Computed values

amorphous In-Ga-Zn-O (In:Ga:Zn = 1:1:2), O atom (bonded to 2 Ga and 2 Zn at 1.87 to 2.07 Å), pristine, quenched model 6; r²SCAN with semicore states (remark: such values missed their lab check; a learned potential made the glass); quadrupole coupling C_Q of ¹⁷O: -3.50 MHz